DFT results

compound, symmetry, case, method, remark, isotropic ¹³C hyperfine coupling a [MHz], axial ¹³C hyperfine coupling b (A∥ = a + 2b) [MHz], net spin on the atom (in its Voronoi cell) [electrons]
4H-SiC, P63mc, "B on C's site next to interstitial O, 4H polytype, charge +2, spin 1/2, on the quasi-cubic site of C, about Cs symmetry, nucleus: C with 4 Si at 1.84 to 1.90 Å, 2.81 Å from the atom with the most spin, mean of 2 alike", PBEsol on HSE06 geometries, -, 7.45, 4.84, 0.044
cubic diamond (C), -, "Vac_{C}-O_{C} associate, charge -1, spin 3/2, about Cs symmetry, nucleus: C with 4 C at 1.54 to 1.56 Å, 4.71 Å from the atom with the most spin, mean of 2 alike", DD-PBE0 on HSE06 geometries, the ground state is unsure, 9.56, 1.28, 0.029